We ran PBEsol on HSE06 geometries on an Al–Ge defect pair (Al(Si)–Ge(Si)) in 4H-SiC (4H polytype, charge 0, spin 1/2, on the hexagonal site of Si and the hexagonal site of Si, about C1 symmetry, nucleus: Si with 4 C at 1.87 to 1.90 Å, 1.87 Å from the atom with the most spin) (remark: probably depends on the cell's size) and found that its net spin on the atom (in its Voronoi cell) is 0.008 electrons.
We ran HSE06 on an Al–H defect pair (Al(La)–H(i)) in A-La2O3 (charge 0, spin 1/2, about C1 symmetry, nucleus: La with 7 O at 2.41 to 2.99 Å, 3.8 Å from the atom with the most spin) (remark: this charge is never the stable one; the cell is far too small for this state) and found that its net spin on the atom (in its Voronoi cell) is 0.122 electrons, its net s spin on the atom (in its PAW sphere) is 0.001 electrons, its net p spin on the atom (in its PAW sphere) is 0.005 electrons, its net d spin on the atom (in its PAW sphere) is 0.046 electrons and its net f spin on the atom (in its PAW sphere) is 0.010 electrons.
We ran r2SCAN on HSE06 geometries on C on O's site next to Sc on Hf's site in HfZrO4 [Pc] (polar orthorhombic phase, Hf and Zr in alternate (001) planes, charge 0, spin 1/2, on the O site with 2 Hf and 1 Zr at a mean 2.11 Å, about C1 symmetry, nucleus: C with 1 O at 1.39 Å, 1 Hf at 2.23 Å, 1 Sc at 2.26 Å and 2 Zr at 2.36 to 2.60 Å, part of the defect and with the most spin) (remark: this charge is never the stable one) and found that its net spin on the atom (in its Voronoi cell) is 0.598 electrons.
We ran DD-PBE0 on HSE06 geometries on a Ca–Ta defect pair (Ca(Hf)–Ta(Hf)) in monoclinic HfO2 [P2_1/c, No. 14] (charge 0, spin 1/2, about C1 symmetry, nucleus: Hf with 7 O at 1.97 to 2.38 Å, 2.11 Å from the atom with the most spin) (remark: this charge is never the stable one) and found that its net spin on the atom (in its Voronoi cell) is -0.012 electrons.
When a Se–Se defect pair (Se(Si)–Se(Si)) in Si-I (charge +1, spin 1/2, about D3d symmetry, nucleus: Si with 4 Si at 2.35 to 2.36 Å, 4.41 Å from the atom with the most spin, mean of 6 alike) is calculated with DD-PBE0 on HSE06 geometries (remark: probably depends on the cell's size; sensitive to the k-mesh), the net spin on the atom (in its Voronoi cell) is 0.002 electrons.
When a Cl–Si defect pair (Cl(O)–Si(Zr)) in baddeleyite (ZrO2) (charge 0, spin 1/2, on the O site with 3 Zr at a mean 2.09 Å, about C1 symmetry, nucleus: Zr with 7 O at 2.05 to 2.31 Å, 3.3 Å from the atom with the most spin) is calculated with PBEsol on HSE06 geometries (remark: this charge is never the stable one), the net spin on the atom (in its Voronoi cell) is 0.049 electrons.
We ran HSE06 on a Ga antisite on the P site in 3C-GaP (charge 0, spin 1, about C3v symmetry, nucleus: P with 4 Ga at 2.36 Å, 7.72 Å from the atom with the most spin, mean of 6 alike) (remark: the ground state is unsure) and found that its net spin on the atom (in its Voronoi cell) is 0.017 electrons, its net s spin on the atom (in its PAW sphere) is 0.001 electrons and its net p spin on the atom (in its PAW sphere) is 0.010 electrons.
When Sn on Hf's site in HfSiO4 [I41/amd] (charge -1, spin 1/2, about D2d symmetry, nucleus: Hf with 8 O at 2.08 to 2.32 Å, 3.61 Å from the atom with the most spin, mean of 4 alike) is calculated with r2SCAN on HSE06 geometries (remark: this charge is never the stable one), the net spin on the atom (in its Voronoi cell) is 0.003 electrons.
When Cl on O's site next to Y on Al's site in α-Al2O3 [R-3c] (charge +2, spin 1/2, about C1 symmetry, nucleus: Y with 9 O at 2.07 to 3.01 Å and 1 Cl at 2.55 Å, part of the defect, 4.1 Å from the atom with the most spin) is calculated with r2SCAN on HSE06 geometries, the net spin on the atom (in its Voronoi cell) is 0.010 electrons.
When Si-site Nb in zinc-blende Si0.5Ge0.5 (an ordered alloy, charge -1, spin 1, about Td symmetry, nucleus: Si with 4 Ge at 2.39 to 2.40 Å, 7.87 Å from the atom with the most spin, mean of 12 alike) is calculated with PBEsol on HSE06 geometries, the net spin on the atom (in its Voronoi cell) is 0.002 electrons.
We ran r2SCAN on HSE06 geometries on Ti-site Co in rutile TiO2 (charge +1, spin 1, about C1 symmetry, nucleus: O with 3 Ti at 1.90 to 2.02 Å, 2.83 Å from the atom with the most spin) (remark: this charge is never the stable one) and found that its net spin on the atom (in its Voronoi cell) is 0.017 electrons.
We ran DD-PBE0 on HSE06 geometries on O-site Cl in cubic Y2O3 (charge -1, spin 1, about C1 symmetry, nucleus: Y with 6 O at 2.27 to 2.33 Å, 3.62 Å from the atom with the most spin) and found that its net spin on the atom (in its Voronoi cell) is 0.110 electrons.
We ran PBEsol on HSE06 geometries on a B–vacancy defect pair (B(Ga)–V(Ga)) in cubic GaAs (charge 0, spin 3/2, about Cs symmetry, nucleus: As with 4 Ga at 2.45 to 2.47 Å, 7.27 Å from the atom with the most spin, mean of 2 alike) (remark: the ground state is unsure; not a gapped ground state in this method) and found that its net spin on the atom (in its Voronoi cell) is 0.043 electrons.
When substitutional Ru in C [Fd-3m, No. 227] (charge +1, spin 1/2, about D2d symmetry, nucleus: Ru with 12 C at 1.82 to 2.58 Å, part of the defect and with the most spin) is calculated with HSE06, the net spin on the atom (in its Voronoi cell) is 0.789 electrons, the net s spin on the atom (in its PAW sphere) is 0.007 electrons, the net p spin on the atom (in its PAW sphere) is -0.003 electrons, the net d spin on the atom (in its PAW sphere) is 0.770 electrons and the net f spin on the atom (in its PAW sphere) is -0.001 electrons.
We ran DD-PBE0 on HSE06 geometries on C on N's site next to C on N's site in Si2N2O [Cmc21] (charge 0, spin 1, about C1 symmetry, nucleus: Si with 1 O at 1.62 Å, 1 N at 1.72 Å and 2 C at 1.81 to 1.82 Å, 1.82 Å from the atom with the most spin) and found that its net spin on the atom (in its Voronoi cell) is 0.032 electrons.
We ran DD-PBE0 on HSE06 geometries on Sn-site Ca in rutile SnO2 [P4_2/mnm, No. 136] (charge -1, spin 1/2, about Cs symmetry, nucleus: Sn with 6 O at 1.99 to 2.12 Å, 2.12 Å from the atom with the most spin) and found that its net spin on the atom (in its Voronoi cell) is -0.006 electrons.